Simulation summary

When Mg2STe in R3m (+3% shear strain between [1-100] and [0001]) is calculated with HISS+SOC, the calculated minimum direct energy gap is 2.371 eV.

We ran AM05 on Hf3TaCN3 in Pm-3m, cubic and found that its electronic DOS in a window of about ±0.2 eV centered on the Fermi energy is 0.290 states/eV per atom.

We ran DFT (PBEsol) on the La-Lu-Zr-Ga compound LaLuZrGa2 in I-4m2, tetragonal (at 2 GPa) and found that its V/N is 23.3 Å^3/atom.

When ordered GaP0.8Sb0.2 in I-4m2, tetragonal (lattice parameters set to Ga5As4Sb values) is calculated with TPSS, the calculated E_gap is 0.39 eV.

We ran TPSS on Cu3Au-type Ni3In and found that its magnetic moment per atom is 0.19 μB/atom.

We ran DFT (PBEsol) on Sn2SiC3 in Imm2, orthorhombic and found that its Vickers hardness predicted by an empirical model is 16.77 GPa, its speed of sound (longitudinal, polycrystalline) is 7.142 km/s, its v_t (polycrystal) is 4.291 km/s and its Debye temperature from elastic wave velocities is 588.6 K.

We ran DSH on Mg2SiO4 in P-3m1 (+0.5% biaxial strain in the (0001) plane) and found that its calculated E_gap is 8.77 eV. As measured, unstrained Mg2SiO4 (forsterite, olivine, Pnma) has a band gap of 8.8 eV (approximate).

When La2OTeS in Ima2, orthorhombic is calculated with GW (G₀W₀@r2SCAN), the calculated E_gap is 1.65 eV.

We ran r2SCAN+D3(BJ) on HfSnS3Se in Cm, monoclinic (lattice parameters set to HfPtS3Se values) and found that its calculated minimum direct energy gap is 1.463 eV.

We ran HSE06 hybrid DFT on RbInSe in Cmcm and found that its calculated minimum direct energy gap is 0.327 eV.

When the Sc-Zn-In compound Sc2ZnIn in P4/mmm, tetragonal (applied [100]–[001] shear of +4.5%) is calculated with r2SCAN+SOC, the electronic DOS in a window of about ±0.2 eV centered on the Fermi energy is 0.679 states/eV per atom, the mean carrier speed at the Fermi energy is 3.143 10⁵ m/s, the strain energy E_s is 9.543 meV per atom and the shear stress component is 3.322 GPa.

When ordered Ba2Mg0.5Zn0.5 in P4/mmm, tetragonal is calculated with HSE06 hybrid DFT (remark: without LO-TO splitting), the highest phonon wavenumber at q = 0 (without LO–TO splitting) is 158 cm-1.